We ran r²SCAN on tetragonal Zn₄NiBa₄Cs₂Si₂₉ (space group I-4) and found that its computed VBM–CBM gap is 0.00 eV.
When tetragonal Ba₂TeCl₂ (space group I4/mmm) is calculated with HSE, the computed VBM–CBM gap is 3.16 eV.
When rhombohedral Ga₃Cu₂Co₁₂Fe₁₅ (space group R-3m) is calculated with r²SCAN, the computed VBM–CBM gap is 0.00 eV.
When triclinic ReAl₁₅Ag₁₆Se₂₄S₈ (space group P1) is calculated with r2SCANh, the computed VBM–CBM gap is 1.38 eV.
We ran HSE on rhombohedral tin sesquioxide (space group R-3) and found that its computed VBM–CBM gap is 3.22 eV.
We ran HSE06+D3 on Rb2BaOTe (space group P212121) and found that its computed VBM–CBM gap is 2.87 eV.
When triclinic Ta₂Te₂O₁₁ (space group P-1) is calculated with HSE, the computed VBM–CBM gap is 2.28 eV.
We ran HSE on Sr2SnO3 (space group P21/c) and found that its computed VBM–CBM gap is 2.78 eV.
We ran HSE on hexagonal aluminum phosphate (space group P6) and found that its computed VBM–CBM gap is 7.53 eV. When AlPO4 (phase not stated) is measured, the optical gap is 8.1 eV.
When HfZr3Sn4O12 (space group P1) is calculated with HSEsol, the computed VBM–CBM gap is 2.52 eV.
When orthorhombic FeBiS₃ (space group Pcca) is calculated with HSE, the computed VBM–CBM gap is 1.68 eV.
When TaReO6 (space group P4/n) is calculated with HSE, the computed VBM–CBM gap is 2.12 eV.
When monoclinic Ta₂La₅O₁₂ (space group C2/m) is calculated with PBE0, the computed VBM–CBM gap is 2.46 eV.
When monoclinic Ti₂HoNaO₆ (space group P2₁/m) is calculated with r²SCAN (remark: 4f levels left out), the computed VBM–CBM gap is 2.76 eV.
We ran r²SCAN on hexagonal Ga₂CuCa₂P₃ (space group P-6m2) and found that its computed VBM–CBM gap is 0.33 eV.
When BiAsSe3 (space group R-3) is calculated with HSE, the computed VBM–CBM gap is 0.97 eV.